Computed values

transition-state theory on rev-vdW-DF2//r2SCAN+rVV10 run on clean W(110) surface, reaction Hf(OiPr)4 → Hf(OiPr)3* + OiPr* (Hf(OiPr)4 = tetraisopropoxohafnium) at a full inhibitor layer of aniline (bound by aniline → C6H6N* + ½ H2; 2.7 per nm²), less one molecule per cell,, at a gas pressure of 10 Pa, in a 1.48 nm² simulation cell (remark: not checked against measurements; a lower path may exist; an unconfirmed saddle; with estimated vibrations) finished: Arrhenius activation energy of the reaction from the adsorbed state (250 °C) = 0.14 eV, log10 of the rate constant of the reaction from the adsorbed state in s⁻¹ (250 °C) = 11.7, log10 of the reverse rate constant in s⁻¹ (250 °C) = 12.5, log10 of the forward rate per site in s⁻¹, ignoring the reverse reaction (250 °C) = 3.0